Simulation summary

Within DFT-LDA, TiS2 (space group P-3m1) (+1.2% uniaxial strain along [1-100]) (remark: without LO-TO splitting) is found to have a highest zone-center phonon of 390 cm⁻¹.
Within r2SCAN meta-GGA, InGaAlP3 (space group Cm) is found to have a hole mass (harmonic mean over directions) of 0.291 m_e.
Within DFT (PBEsol), Na2Cd3Te4 (space group P-43m) (at 1 GPa) (remark: without LO-TO splitting) is found to have a highest zone-center phonon of 237 cm⁻¹.
Within SevenNet-l3i5+D3(BJ) (machine-learned potential), Cu2GaAlO4 (space group P-3m1) is found to have a bulk modulus of 170 GPa.